DFT results

| compound | space group | case | theory | remark | result |
|---|---|---|---|---|---|
| adsorbate-free Mo(110) | - | C atom (in C8H10O2Ru; bonded to 3 C and Ru; one of 2 alike) of the adsorbed product of the step Ru(dmbd)(CO)3 → Ru(dmbd)(CO)2* + CO* (dmbd = 2,3-dimethylbutadiene), 0.89 nm⁻² coverage | RPBE ΔSCF on r2SCAN+rVV10 geometries | not checked against measurements; the product may have lower forms; a charge-transfer final state, so the main line may lie higher | core-level C 1s binding-energy shift (relative to C bonded to 3 C and Ru in gaseous Ru(dmbd)(CO)3, after adding the adsorbate-free surface's work function) -1.79 eV |
| Sr–Hg pair (neutral atoms, isolated) | - | lowest state found, a positive value means Hg is the positive end of the dipole | scalar-relativistic r2SCAN | - | dipole moment (0.8 Å apart) -5.68 D; dipole moment (0.9 Å apart) -5.47 D; dipole moment (1 Å apart) -5.73 D; dipole moment (1.1 Å apart) -6.18 D; dipole moment (1.2 Å apart) -6.71 D; dipole moment (1.3 Å apart) -7.21 D |
| elementary step CH3N(CH)CHCHNCH3* → CH3NCHCH* + CH3NCH* on CoSi(100) with mixed Co/Si termination | - | - | r2SCAN+rVV10//rev-vdW-DF2 | not checked against measurements; the slab's lower magnetic state isn't used | reaction energy (each species adsorbed separately) -0.30 eV |
| amorphous InGaZnO4 of low density (5.53 g/cm³) | - | In atom (bonded to 6 O at 2.10 to 2.40 Å), defect-free, quenched sample 3 | DFT-r2SCAN | such values missed their lab check, which had only other elements; a learned potential made the glass | quadrupole coupling C_Q of ¹¹⁵In 181 MHz; field-gradient asymmetry η 0.70 |
| magnesium monoxide | Fm-3m | S_O, defect conc. 1E20/cm³, charge 0 | HSE06 (partly with r2SCAN force constants) + T-matrix and Boltzmann transport | the same calculation in r2SCAN missed its lab check | lattice thermal conductivity at 200 K 65.9 W/(m K); lattice thermal conductivity at 400 K 32.7 W/(m K); lattice thermal conductivity at 600 K 21.5 W/(m K) |
| amorphous In-Ga oxide (In:Ga = 1:2) | - | O atom (bonded to 2 In and 1 Ga; 3.94 Å from the defect) at interstitial H (charge -1; as H on metal; nearest metals In at 1.8 Å, Ga at 2.1 Å, Ga at 3.1 Å, Ga at 3.4 Å and Ga at 3.7 Å) | DFT-r2SCAN | not checked against measurements; a learned potential made the glass; usually not the lowest form at this charge; without the cell's charged background, about 0.2 eV higher per unit of positive charge; with the core hole its sign may differ | initial-state O 1s binding-energy shift (relative to its element's mean in the defect-free film) -0.95 eV; initial-state O 1s binding-energy shift (relative to the same atom without the defect) -0.47 eV |
| the gas-phase ion-pair formation e⁻ + InCl2(dmae) → InCl(dmae)⁺ + Cl⁻ + e⁻ | - | dmae: 2-dimethylaminoethoxo | r2SCAN-D4//ωB97X-D3(BJ) | not checked against measurements | thermochemical threshold energy at 0 K 6.99 eV |
| the gas-phase dissociative ionization e⁻ + Nb(O)H → NbH + O⁺ + 2 e⁻ | - | - | CCSD(T)//ωB97X-D3(BJ) | not checked against measurements; some of this molecule's thresholds have a large triples correction | thermochemical threshold energy at 0 K 21.26 eV |